Simulation summary

At the DFT-PBEsol level, the band of the twist of BH2 bonded to two Ge (mixed with the wag of H bonded to B and Ge; one mode per cell) at the reacting site after the step B2H6(g) → BH3* + BH3(g) (at the two atoms of one dimer (bare Ge and bare Ge)) on otherwise H-covered Si(001)-2×1, with its top layer of Ge (2.4 nm² cell) (remark: not checked against measurements; the product may have lower forms) shows an infrared band strength per cell for out-of-plane polarisation of 0.0 km/mol.